First-principles data

LaTi2Ga2 (space group I4/mmm) by DFT-PBEsol → density of states within about 0.2 eV of the Fermi level 1.133 states/eV per atom, spin polarisation near the Fermi level 7.79 %, largest spin moment on one atom 0.589 μB
cubic Co3HfB (space group Pm-3m, cubic) by hybrid DFT (HSE06) → lowest optical phonon at the zone centre (negative if imaginary) 140.6 cm⁻¹
monoclinic Bi2Ag2S3Se (space group C2, monoclinic) by DFT (r2SCAN) → mean electron effective mass 0.22 electron masses
cubic CuPdMgSi (space group F-43m, cubic) by SCAN → volume 13.6 Å³ per atom
rhombohedral PbCdF6 (space group R-3, rhombohedral) by DD-RSH-CAM → calculated smallest direct gap 7.648 eV
monoclinic In2TlCs3O6 (space group C2/m, monoclinic) by TM → mean electron effective mass 0.31 electron masses
monoclinic CdAg2SiSeTe3 (space group Cm, monoclinic), (100) plane strained biaxially by -3.6%, remaining dimensions unchanged by DFT (r2SCAN) → calculated band gap 0.88 eV
orthorhombic Al2InP2N (space group Imm2, orthorhombic) by DFT-PBEsol → volume 18.2 Å³ per atom
trigonal Cd6S3Se2Te (space group P31m, trigonal) by DFT-PBEsol (remark: without LO-TO splitting) → highest zone-center phonon frequency 264 cm⁻¹
hexagonal SnHgYb (space group P63mc, hexagonal), -2% equibiaxial strain in (0001) by DFT-PBEsol → volume 24.3 Å³ per atom
tetragonal SnZrO4 (space group I41md, tetragonal) by MS1 → formation energy -2.64 eV per atom
monoclinic WMo2Se6 (space group Cm, monoclinic), at a pressure of 0.5 GPa by AK13 → calculated band gap 1.27 eV
rhombohedral InScLa2O6 (space group R-3, rhombohedral) by DFT (r2SCAN) (remark: without LO-TO splitting) → highest zone-center phonon frequency 675 cm⁻¹
tetragonal WZn2CuAs4 (space group I-42m, tetragonal) by DFT (LDA) → calculated band gap 0.00 eV
monoclinic Sc4O4IBr3 (space group Cm, monoclinic) by r²SCAN+D3(BJ)-ATM → mean electron effective mass 2.57 electron masses
tetragonal SnIn (space group P4/mmm, tetragonal), at a pressure of 3 GPa by optB88-vdW → volume 27.3 Å³ per atom
AuCuZnAl (space group F-43m) by PET-OMat-S (machine-learned potential) (remark: without LO-TO splitting) → highest zone-center phonon frequency 219 cm⁻¹
triclinic BiTlAg2I4Br2 (space group P1, triclinic) by hybrid DFT (HSE06) → calculated band gap 2.91 eV
tetragonal MoTi3Zr2C6 (space group P4/mmm, tetragonal) by DFT-PBEsol → formation energy -0.70 eV per atom
cubic InZnScY (space group F-43m, cubic), in the YScAgIn lattice by DFT (r2SCAN) → electron-phonon coupling constant λ 0.273, electrons' mean free path at 300 K 5.258 nm
trigonal InNi9Sb2 (space group P-3m1, trigonal) by DFT (r2SCAN) → density of states within about 0.4 eV of the Fermi level 0.658 states/eV per atom
rhombohedral perovskite CsGeBr3 by PBEsol+SOC → calculated band gap 1.34 eV
orthorhombic Cu3Sr2O5 (space group Cmmm, orthorhombic) by PBEsol+U → density of states within about 0.2 eV of the Fermi level 0.308 states/eV per atom
tetragonal Sn2ZnCa3 (space group P4/mmm, tetragonal) by WC → density of states within about 0.2 eV of the Fermi level 0.438 states/eV per atom